DFT results

When an O atom (bonded to 1 In and 2 Ga; 3.15 Å from the defect) at interstitial H (charge +1; as a hydroxyl; nearest metals Ga at 2.4 Å, Zn at 2.4 Å, In at 3.1 Å, Ga at 3.3 Å and Ga at 3.3 Å) in low-density non-crystalline InGaZnO4 (mass density 5.24 g/cm³) is calculated with HSE06 on r2SCAN geometries (remark: such values missed their lab check; a learned potential made the glass), the nuclear quadrupole coupling constant C_Q of ¹⁷O is 5.54 MHz.